Sc3Ni6Ge2 [Im-3m]
functional: r²SCAN
C$_{11}$: 207 GPa
C$_{12}$: 104 GPa
C$_{44}$: 96.7 GPa

CuAg$_2$Zn$_9$ [P$\bar{1}$]
functional: r²SCAN
EFG V$_{zz}$ (Cu): 2.50 ×10²¹ V/m²
EFG asymmetry parameter η at the Cu site: 0.77
absolute value of the nuclear quadrupole coupling constant of copper: 13.3 MHz
highest NQR transition frequency for Cu: 7.28 MHz
EFG V$_{zz}$ (Ag): 4.04 ×10²¹ V/m²
EFG asymmetry parameter η at the Ag site: 0.65

Hf2Pd3Pt3 [Pmmm]
functional: r²SCAN
C$_{44}$: 125 GPa
C$_{55}$: 129 GPa
C$_{66}$: 120 GPa

Co2NiPtAl4 [R-3m]
functional: r²SCAN
wavelength at the reflectance minimum: 660 nm
dip reflectance: 36 %

Pb$_2$CdBr$_6$ [P$\bar{3}$]
functional: r2SCAN+rVV10
density-of-states mass of conduction electrons: 1.2 m_e
effective density of states for electrons at room temperature: 3.3e+19 cm^-3
ΔE to next CB: 0.33 eV
effective mass of holes: 2.1 m_e
hole DOS effective mass: 4.4 m_e
effective density of states at the valence band edge at room temperature: 2.4e+20 cm^-3

ScMgB [R$\bar{3}$m]
functional: r²SCAN
mean Sc Bader volume: 13.2 Å³
mean Mg Bader volume: 25.3 Å³
mean B Bader volume: 11.8 Å³

ordered Nb$_2$W$_{0.5}$Mo$_{2.5}$ [P4/mmm]
functional: r²SCAN
formation enthalpy: -0.12 eV atom⁻¹

TaNbRuRh [I$\bar{4}$m2]
functional: r²SCAN
DOS(E$_F$) (with SOC): 1.04 per eV per atom
cohesive energy including spin-orbit coupling: 6.66 eV atom⁻¹